Simulation summary

Si dangling bond backed by two O and one Si near the SiO₂/Si(001) interface (model 2), 0.9 Å into the amorphous SiO2 from interface 1, total charge 0, reaction: Si• + HCl → Si-Cl + H
functional: r²SCAN
remark: one path at one site in one model; a route with other bond changes is lower; not checked against measurements
ETS relative to neutral DB + HCl(g): 0.48 eV